Computed values

When the reaction Mo(CO)6 → Mo(CO)5* + CO at a full inhibitor layer of 1,2,4-triazole (bound by triazole + OH* → C2H2N3* + H2O; 3.4 per nm²) on a-SiO₂ (4.1 OH/nm²) (1.45 nm² cell, gas at 10 Pa) is calculated with transition-state theory on rev-vdW-DF2//r2SCAN+rVV10 (remark: not checked against measurements; one patch of a glass that a learned potential made; the slab has a lower form; with estimated vibrations), the log10 of net reaction events per site per second at 150 °C, disregarding competing reactions is -17.0, the log10 of net reaction events per site per second at 250 °C, disregarding competing reactions is -13.8 and the log10 of net reaction events per site per second at 350 °C, disregarding competing reactions is -11.6.

We ran transition-state theory on rev-vdW-DF2//r2SCAN+rVV10 on the reaction [C2H3O2]* + Mo(NtBu)2(NMe2)2 → NMe2* + [C2H3O2]Mo(NtBu)2(NMe2)* (Mo(NtBu)2(NMe2)2 = bis(tert-butylimido)bis(dimethylamido)molybdenum) at a full inhibitor layer of acetic acid (bound by AcOH → C2H3O2* + ½ H2; 5.6 per nm²) on TiN(100) (clean surface) (1.78 nm² cell, gas at 10 Pa) (remark: not checked against measurements; from a constrained structure, not a true saddle; its electronic state is in doubt; the final products' energy is unknown; with estimated vibrations) and found that its log10 of net reaction events per site per second at 150 °C, disregarding competing reactions is -51.9, its log10 of net reaction events per site per second at 250 °C, disregarding competing reactions is -43.4 and its log10 of net reaction events per site per second at 350 °C, disregarding competing reactions is -37.5.